Simulation summary

[PBEsol] nickel monosilicide (NiSi) (space group Pnma), Sn randomly substituted for Si, concentration 24% on the silicon sublattice, 12.0 per 100 sites overall: RMS atomic displacement from lattice sites = 0.18 angstrom, maximum principal strain relative to the perfect crystal at equal volume, in any cell, ±2 percentage points = 1.1 %
[PBEsol] aluminium (Al) (space group Fm-3m), Ga randomly substituted for Al, concentration of 5.8 per 100 host sites: RMS atomic displacement from lattice sites = 0.01 angstrom, maximum principal strain relative to the perfect crystal at equal volume, in any cell, ±2 percentage points = 0.2 %
[PBEsol] nickel monoaluminide (NiAl) (space group Pm-3m), Sn randomly substituted for Al, concentration 24% on the aluminum sublattice, 11.8 per 100 sites overall: RMS atomic displacement from lattice sites = 0.11 angstrom, maximum principal strain relative to the perfect crystal at equal volume, in any cell, ±2 percentage points = 0.5 %
[PBEsol] Ir (space group Fm-3m), randomly placed Ga atoms on Ir sites, 12.0 per 100 lattice sites: RMS atomic displacement from lattice sites = 0.04 angstrom, maximum principal strain relative to the perfect crystal at equal volume, in any cell, ±2 percentage points = 0.2 %
[PBEsol] elemental rhodium (Rh) (space group Fm-3m), Re randomly substituted for Rh, concentration of 12.0 per 100 host sites: RMS atomic displacement from lattice sites = 0.03 angstrom, maximum principal strain relative to the perfect crystal at equal volume, in any cell, ±2 percentage points = 0.1 %
[PBEsol] Ni3Al (space group Pm-3m), randomly placed Ni atoms on Al sites, 12.0 per 100 lattice sites, or 48% of the Al sites, begun with parallel moments: RMS atomic displacement from lattice sites = 0.02 angstrom, maximum principal strain relative to the perfect crystal at equal volume, in any cell, ±2 percentage points = 0.1 %